First-principles data

We ran HSE06 on the (011) surface plane of β-ferrous sulphate (terminated by half a plane of FeO2 over O, from the bulk band edges) and found that its electron affinity is 3.19 eV.
We ran r2SCAN+rVV10 on the (001) surface plane of Rb4P21I (Cmcm, #63) (terminated by half a plane of Rb over 2 P, from the bulk band edges) and found that its electron affinity is 3.14 eV.
We ran r2SCAN+rVV10 on the (101) surface plane of chalcopyrite copper gallium ditelluride (I-42d, #122) (terminated by Te over Ga, from the bulk band edges) and found that its electron affinity is 4.03 eV.
We ran r2SCAN+U on the (100) surface of GaMoO4 (I41md) (ending in O over GaMoO2, from the bulk band edges) and found that its electron affinity is 4.71 eV.
We ran r²SCAN on the (010) surface plane of Mn2SnS4 (Cmmm, #65) (terminated by Mn2S2 over SnS2, from the bulk band edges) and found that its electron affinity is 4.86 eV.
When the (11-20) surface plane of Ba3CaPdO6 (R-3c, #167) (terminated by 2 Ba over 2 O, from the bulk band edges) is calculated with r²SCAN, the electron affinity is 1.16 eV.
When the (10-12) surface of MoN2 (P63/mmc) (ending in MoN2 over MoN2, from the bulk band edges) is calculated with HSE06, the electron affinity is 3.64 eV.
When the (010) surface plane of BaLaAgTe3 (Cmcm, #63) (terminated by Ba over 2 Te, from the bulk band edges) is calculated with r2SCAN+rVV10, the electron affinity is 2.15 eV.
We ran r²SCAN on the (11-20) surface of Sr4PdO6 (R-3c) (ending in 2 Sr over 2 O, from the bulk band edges) and found that its electron affinity is 1.62 eV.
We ran r²SCAN on the (110) surface of Cu2MoO4 (Fddd) (ending in O over Cu2MoO2, from the bulk band edges) and found that its electron affinity is 4.26 eV.
When the (001) surface plane of Ba3Hf2O7 (I4/mmm, #139) (terminated by O over Ba, from the bulk band edges) is calculated with HSE06, the electron affinity is -0.54 eV.
We ran HSE06 on the (0001) surface plane of W3MoSe8 (P-6m2, #187) (terminated by Se over W, Se, Se and Mo, from the bulk band edges) and found that its electron affinity is 3.78 eV.
When the (10-1) surface plane of CoInTiS3 (P21/m, #11) (terminated by In over S, from the bulk band edges) is calculated with r²SCAN, the electron affinity is 4.02 eV.
When the (10-11) surface plane of Rb3V2Br9 (P63/mmc, #194) (terminated by Br over Rb, from the bulk band edges) is calculated with r2SCAN+U+rVV10, the electron affinity is 4.88 eV.
When the (001) surface plane of high-pressure clinoenstatite (magnesium metasilicate) (terminated by O over 2 O, from the bulk band edges) is calculated with r²SCAN, the electron affinity is 1.88 eV.
When the (110) surface plane of wurtz-stannite Li2CdSiS4 (terminated by Cd over S, from the bulk band edges) is calculated with r²SCAN, the electron affinity is 2.96 eV.